Simulation summary

Formula & Space group & Method & Electronic density of states near the Fermi level (within about 0.4 eV) [states/eV per atom] \\
\hline
TaTiSi & Pnma & WC & 0.579 \\